Compound & System & Theory & Remark & Result \\
\hline
CHCCC(ads) → CCCC(ads) + H(ads) on the Ru(10$\bar{1}$5) surface & - & harmonic transition-state theory on optB88-vdW//rev-vdW-DF2 & the same calculation in rev-vdW-DF2 missed its lab check on barriers & log10 k$_f$(200 °C) in s⁻¹ 6.2; log10 k$_f$(300 °C) in s⁻¹ 7.4; log10 k$_f$(400 °C) in s⁻¹ 8.2; log10 k$_b$ (s⁻¹ per site, unit coverages) at 300 °C 6.2 \\
surface reaction MoCl$_5$_ads → MoCl$_4$_ads + Cl_ads on Mo(110) with 23.2 × 10¹⁴ cm⁻² of preadsorbed B & in-plane cell area 1.12 nm² & harmonic transition-state theory on optB88-vdW//rev-vdW-DF2 & the same calculation in rev-vdW-DF2 missed its lab check on clean surfaces' barriers; the saddle is mainly another motion than the bond's breaking; further bonds break past the saddle & log10 k$_f$(200 °C) in s⁻¹ 9.6; log10 k$_f$(300 °C) in s⁻¹ 10.0; log10 k$_f$(400 °C) in s⁻¹ 10.3; log10 of the reaction probability per incident gas molecule at 300 °C 0.0 \\